Computed values

hexagonal rhodium boride Rh5B4 (space group P63/mmc, no. 194) was studied in r2SCAN (remark: doubtful), where its density of states within about 0.4 eV of the Fermi level equals 0.314 states/eV per atom.